Q: What does r²SCAN+rVV10 give for the cesium rubidium calcium chloride Cs₂RbCaCl₅ (Pmc2₁, No. 26) (spin-restricted)?
A: The ΔEf is -2.49 eV/atom.

Task: estimate the r²SCAN+D4 result for C₃PN₃ (R3m, No. 160).
Answer: ΔEf 0.65 eV/atom

Q: What does r²SCAN give for NbSeBr3 (P2/c)?
A: The ΔEf is -1.00 eV/atom.

Task: estimate the BEEF-vdW result for MnScO₂F (Cc, No. 9).
Answer: ΔEf -2.85 eV/atom

Task: estimate the r²SCAN result for intermetallic BaPd₂Zn₃ (Cmcm, No. 63).
Answer: ΔEf -0.51 eV/atom

Q: What does r²SCAN give for intermetallic Li₄Rh₉Zn₃Ga₂ (P3̄m1, No. 164)?
A: The ΔEf is -0.38 eV/atom.

Task: estimate the HSE result for the magnesium zinc titanium oxide MgZnTi₂O₆ (R3, No. 146).
Answer: ΔEf -2.81 eV/atom

Q: What does r²SCAN give for the titanium nitride Ti₄N₅ (C2/m, No. 12)?
A: The ΔEf is -1.74 eV/atom.

Task: estimate the r²SCANh result for the rubidium gold selenide RbAu₃Se₂ (P3̄m1, No. 164).
Answer: ΔEf -0.53 eV/atom

Task: estimate the GGA-PBE result for Er3O3ICl2 (C2/m).
Answer: ΔEf -2.98 eV/atom

Q: What does r²SCAN give for intermetallic GdCuAl₃ (I4mm, No. 107)?
A: The ΔEf is -0.48 eV/atom.

Q: What does r²SCAN+rVV10 give for the sodium magnesium zinc antimonide NaMg₂Zn₂Sb₃ (R3̄m, No. 166)?
A: The ΔEf is -0.37 eV/atom.